KCoAu₃C₆N₆ (space group P312) | DFT (PBEsol) (remark: doubtful: the run may have ended in a false, metastable or unconverged electronic or spin state) | ΔEf 0.2 eV atom⁻¹